DFT results

LAK on r2SCAN geometries predicts that an In atom (bonded to 6 O at 2.07 to 2.40 Å) in amorphous InGaZnO_x (In/Ga/Zn molar ratio 2/3/1) (defect-free quenched configuration #4) (remark: such values missed their lab check, which had only other elements; a learned potential made the glass) has a quadrupole coupling C_Q of ¹¹⁵In of 255 MHz.
r2SCAN+rVV10 gives the reaction In (adatom) + Si (top layer) → In (top layer) + Si (adatom) (an adatom's exchange into the top layer) on clean Si(001) 2×1 (cell cross-section 2.36 nm² parallel to the surface) (remark: its electronic state is in doubt) a zero-point correction to the reaction energy of 0.00 eV.
DFT (PBEsol) gives an SnS-type monolayer of SnSiSeTe (Si and Te above, Sn and Se below) (in a form with the polar displacement turned along the zigzag axis, on the polar form's lattice) (remark: not checked against measurements; the gap closes, so it's sensitive to the k-mesh) an energy relative to the polar form of 8.97 meV per 4-atom cell.
PBEsol on r2SCAN geometries predicts that a single interstitial Be atom in a-Ru50Ta50 (inserted into the largest voids, then relaxed, average over sites) (remark: not checked against measurements; a learned potential made the glass) has a solution energy (against bulk Be) of -0.55 eV and a solution energy at the easiest hop's saddle (against bulk Be) of 0.71 eV.